Task: estimate the ωB97X-D3(BJ) result for the transition state of the gas-phase ligand exchange Pt(CH2CHCH2)2 + SiH3N(CH3)2 → Pt(CH2CHCH2)(N(CH3)2) + SiH3CH2CHCH2 (singlet path, step 2 of 2).
Answer: Pt-C internuclear distance for the bond broken in going from reactants to products 3.07 Å, MBO(Pt–C) for the bond broken during the reaction 0.17, Si-N internuclear distance for the bond broken in going from reactants to products 3.27 Å, MBO(Si–N) for the bond broken during the reaction 0.03, d(Pt–N) for the bond formed by the reaction 1.94 Å and Pt-N Mayer bond order (bond formed by the reaction) 0.92

Q: What does ωB97X-D3(BJ) give for the gas-phase protolysis Pt(CH3)3Cp + PH3 → Pt(CH3)2(PH2)Cp + CH4?
A: The first reactant's reacting Pt–C bond length is 2.05 Å, the Mayer bond order of the first reactant's reacting platinum–carbon bond is 0.94, the Hirshfeld stockholder charge of the first reactant's platinum atom is 0.49 e, the length of the hydrogen–phosphorus bond that reacts in the second reactant is 1.42 Å and the Mayer bond order of the reacting H-P bond in the second reactant is 0.98.

Q: What does ωB97X-D3(BJ) give for gaseous PtMe3(NH2)⁺ (doublet, cation of: amidotrimethylplatinum)?
A: The central atom–ligand distance d(Pt–C) is 2.012 Å, the R_Pt–N is 2.092 Å, the smallest ∠(C–Pt–C) is 90 deg, the largest C–Pt–C bond angle is 99 deg, the minimum C-Pt-N angle is 94 deg and the max. bond angle C-Pt-N is 173 deg.

Task: estimate the ωB97X-D3(BJ) result for the product-side complex in the gas-phase protolytic ligand exchange Pt(CH$_2$CHCH$_2$)$_2$ + CH$_3$CH$_2$OH → Pt(CH$_2$CHCH$_2$)(CH$_3$CH$_2$O) + CH$_3$CHCH$_2$ (singlet spin state).
Answer: Pt-C internuclear distance for the bond broken in going from reactants to products 2.18 Å, MBO(Pt–C) for the bond broken during the reaction 1.07, H-O internuclear distance for the bond broken in going from reactants to products 3.49 Å, MBO(H–O) for the bond broken during the reaction 0.00, d(Pt–O) for the bond formed by the reaction 2.00 Å and Pt-O Mayer bond order (bond formed by the reaction) 0.65

Q: What does ωB97X-D3(BJ) give for the transition state of the gas-phase ligand exchange Pt(CH3)2(cod) + TiCl4 → Pt(CH3)(cod)Cl + Ti(CH3)Cl3 (singlet path; cod: 1,5-cyclooctadiene)?
A: The breaking platinum–carbon bond distance is 2.44 Å, the Mayer bond order of the scissile platinum–carbon bond is 0.27, the breaking titanium–chlorine bond distance is 2.37 Å, the Mayer bond order of the scissile titanium–chlorine bond is 0.76, the incipient Pt–Cl bond distance is 2.47 Å and the forming-bond Pt-Cl Mayer BO is 0.38.

Q: What does ωB97X-D3(BJ) give for the gas-phase ligand exchange Pt(CH$_3$)$_2$(1,5-cyclooctadiene) + Al(CH$_3$)$_2$Cl → Pt(CH$_3$)(1,5-cyclooctadiene)Cl + Al(CH$_3$)$_3$ (cod: 1,5-cyclooctadiene)?
A: The first reactant's reacting Pt–C bond length is 2.06 Å, the Mayer bond order of the first reactant's reacting platinum–carbon bond is 0.93, the Hirshfeld stockholder charge of the first reactant's platinum atom is 0.36 e, the length of the aluminum–chlorine bond that reacts in the second reactant is 2.11 Å, the Mayer bond order of the reacting Al-Cl bond in the second reactant is 1.14 and the Al Hirshfeld charge (reactant 2) is 0.58 e.

Task: estimate the ωB97X-D3(BJ) result for the gas-phase protolysis Pt(CH3)3Cp + N2H4 → Pt(NH2NH)(CH3)2Cp + CH4.
Answer: first reactant's reacting Pt–C bond length 2.05 Å, Mayer bond order of the first reactant's reacting platinum–carbon bond 0.94, Hirshfeld stockholder charge of the first reactant's platinum atom 0.49 e, length of the hydrogen–nitrogen bond that reacts in the second reactant 1.02 Å and Mayer bond order of the reacting H-N bond in the second reactant 0.99